crystal; symmetry; system; method; result
AuAl; P4/nmm; neutral v_Au, 32-atom simulation cell; PBEsol; mean density of states in a window of roughly ±0.4 eV centred on E_F 0.261 states/eV per atom
CsCl-type RhIn; Pm3̄m; -; LDA; mean density of states in a window of roughly ±0.4 eV centred on E_F 0.518 states/eV per atom
In₃Ga₃Se₈; R3̄m; -; BEEF-vdW; mean density of states in a window of roughly ±0.4 eV centred on E_F 0.276 states/eV per atom
Rh₂AgSe₄; I4₁/amd; I_Se, site fraction 1/16; r²SCAN+SOC; mean density of states in a window of roughly ±0.4 eV centred on E_F 0.434 states/eV per atom
ScNi₉In₂; C2/m; -; BEEF-vdW; "mean density of states in a window of roughly ±0.4 eV centred on E_F 1.103 states/eV per atom; spin polarisation in the vicinity of the Fermi level -21.49 %; highest spin moment of any atom 0.286 μB"
Cs₂TaI₆; Fm3̄m; S_I, site fraction 1/24; PBEsol; mean density of states in a window of roughly ±0.4 eV centred on E_F 0.621 states/eV per atom
CaMg₂Au₂; I4/mmm; -; r2SCAN; mean density of states in a window of roughly ±0.4 eV centred on E_F 0.415 states/eV per atom
LaCoPdSb₂; Cmme; Fe_Co, site fraction 1/6; PBEsol; mean density of states in a window of roughly ±0.4 eV centred on E_F 0.554 states/eV per atom
BaRh₂SnAs; I4mm; P_As, site fraction 1/5; BEEF-vdW; mean density of states in a window of roughly ±0.4 eV centred on E_F 0.512 states/eV per atom
Zr2Ti6Si7Ge; Cm; neutral Si vacancy (site 1 of 5), 32-atom cell; r2SCAN; mean density of states in a window of roughly ±0.4 eV centred on E_F 0.498 states/eV per atom
VFe₄Al₃; P4/mmm; Sn_Al (site 2 of 2), site fraction 1/12; PBEsol; "mean density of states in a window of roughly ±0.4 eV centred on E_F 0.793 states/eV per atom; highest spin moment of any atom 0.704 μB"
Cu₃NiAl₆; Amm2; -; rev-vdW-DF2; mean density of states in a window of roughly ±0.4 eV centred on E_F 0.381 states/eV per atom
TiCoNi₄Al₄; P1; -; HSE06; mean density of states in a window of roughly ±0.4 eV centred on E_F 0.345 states/eV per atom
Sc₃HfN₄; Cmmm; -; PBEsol; mean density of states in a window of roughly ±0.4 eV centred on E_F 0.157 states/eV per atom
CoNi2Cu5; Pm; neutral Ni-on-Cu antisite (next to 11 Cu and 1 Ni), 32-atom cell; PBEsol; "mean density of states in a window of roughly ±0.4 eV centred on E_F 0.881 states/eV per atom; spin polarisation in the vicinity of the Fermi level -45.03 %; total magnetization of the cell 9.453 μB; highest spin moment of any atom 1.659 μB"
NbVW₂; F4̄3m; neutral Nb_W (next to 4 V and 4 W), 32-atom simulation cell; LAK; mean density of states in a window of roughly ±0.4 eV centred on E_F 0.906 states/eV per atom
NiNbGe₂; P4/nmm; -; PBEsol; "mean density of states in a window of roughly ±0.4 eV centred on E_F 0.604 states/eV per atom; spin polarisation in the vicinity of the Fermi level -5.59 %; highest spin moment of any atom 0.202 μB"
LaCu₃Ge₂; P6₃/mmc; Ga_Ge, site fraction 1/12; r²SCAN+D3(BJ)-ATM; mean density of states in a window of roughly ±0.4 eV centred on E_F 0.385 states/eV per atom
MnFe2Pd4Ni5; P4/mmm; Zn substituting for Mn, 1 in 4; optPBE-vdW; "mean density of states in a window of roughly ±0.4 eV centred on E_F 0.929 states/eV per atom; spin polarisation in the vicinity of the Fermi level -41.52 %; total magnetization of the cell 50.51 μB; highest spin moment of any atom 3.259 μB"
La₂FeGe₄; Amm2; -; HSE06; "mean density of states in a window of roughly ±0.4 eV centred on E_F 0.288 states/eV per atom; spin polarisation in the vicinity of the Fermi level -7.14 %; highest spin moment of any atom 2.653 μB"
YIr4Ga6; I-42m; -; MS0; mean density of states in a window of roughly ±0.4 eV centred on E_F 0.529 states/eV per atom
TiNi2ZnAl4; I4/mmm; Mo substituting for Ti, 1 in 4; r²SCAN+SOC; mean density of states in a window of roughly ±0.4 eV centred on E_F 0.331 states/eV per atom
Ca₂HfPt₇P₃; F222; Co_Pt (site 2 of 4), site fraction 1/14; HSE06; mean density of states in a window of roughly ±0.4 eV centred on E_F 0.283 states/eV per atom
Fe₂Co₃PdPt; Cm; -; r2SCAN; "mean density of states in a window of roughly ±0.4 eV centred on E_F 0.803 states/eV per atom; spin polarisation in the vicinity of the Fermi level -68.89 %; highest spin moment of any atom 2.961 μB"
Pt13Ag3; Amm2; neutral Ag vacancy (next to 2 Ag and 10 Pt), 32-atom cell; PBEsol; mean density of states in a window of roughly ±0.4 eV centred on E_F 1.234 states/eV per atom
ZrS; P4/nmm; P_S, site fraction 1/16; TM; mean density of states in a window of roughly ±0.4 eV centred on E_F 0.590 states/eV per atom
ScHf₄Zn₅; P4/mmm; -; r2SCAN; mean density of states in a window of roughly ±0.4 eV centred on E_F 0.522 states/eV per atom
TiRh₂Al₈; Immm; Ag_Rh, site fraction 1/6; HSE06; mean density of states in a window of roughly ±0.4 eV centred on E_F 0.213 states/eV per atom
HfZrN₂; P6̄m2; -; PBEsol; mean density of states in a window of roughly ±0.4 eV centred on E_F 0.249 states/eV per atom
Ti₁₁Sb₅; C2; Bi_Sb (site 1 of 2), site fraction 1/10; HSE06; mean density of states in a window of roughly ±0.4 eV centred on E_F 0.631 states/eV per atom
SrY₃In₂; Pmc2₁; -; BLYP; mean density of states in a window of roughly ±0.4 eV centred on E_F 0.903 states/eV per atom
Ti₈CO₄; P4̄m2; neutral Tiᵢ, 26-atom simulation cell; PBEsol; mean density of states in a window of roughly ±0.4 eV centred on E_F 0.582 states/eV per atom